Computed values

We ran PBEsol on FePt₂Ni in Pmm2, no. 25 and found that its average volume per atom is 13 A^3/atom.
When Co₂NiSi₆ in Immm, no. 71 is calculated with PBE, the average volume per atom is 13 A^3/atom.
We ran r2SCAN on PbSc2SnO6 in R3 and found that its average volume per atom is 13 A^3/atom.
When TaMoW2CN3 in P3m1 is calculated with PET-OMat-S (machine-learned potential), the average volume per atom is 11 A^3/atom.